DFT results

| compound | space group | theory | remark | result |
|---|---|---|---|---|
| Cs2TiO3 | Cmcm, No. 63 | DFT-r2SCAN | - | ΔH_f -2.6 eV per atom |
| Dy3IrPt2Sn3 | P-62m, No. 189 | DFT-r2SCAN | - | atomic volume 21 Å^3/atom |
| GaP–AlP alloy (8% AlP) doped with Be to 10^18.25 cm⁻³ and grown at 850 °C at anion share 0.5 | - | HSE (33% exact exchange) defect energies in mass action | - | log10 of the hole concentration in cm⁻³ 18.13; log10 of the compensating charge density in cm⁻³ 14.82; chemical potential excess over saturation -0.304 eV |
| TlBiO2 | P2/c, No. 13 | DFT-r2SCAN | - | ρ 8.62 g/cm³; energy relative to competing phases 17 meV/atom; crystal binding energy relative to isolated atoms 3.57 eV per atom |
| HgHf3Te2 | P4/mmm, No. 123 | r2SCAN+rVV10 | - | atomic volume 26 Å^3/atom |
| PrFeB4 | Pbam, No. 55 | DFT-r2SCAN | 4f moments left out | max. atomic moment 2.21 μ_B; magnetisation μ_0M 0.36 T; absolute DOS spin polarization at E_F 25 %; lowest energy among non-FM spin configurations, referenced to FM 7.9 meV per magnetic atom |
| −3%-strained Si(111) with a mixed 2:1 H/Br termination | - | r2SCAN | - | electron affinity (EA) 4.56 eV |
| KPt2P | P4/nmm | DFT-r2SCAN | - | ρ 8.36 g/cm³; energy relative to competing phases 152 meV/atom; crystal binding energy relative to isolated atoms 4.43 eV per atom; electronic density of states at the Fermi level N(E_F) 0.26 per eV per atom |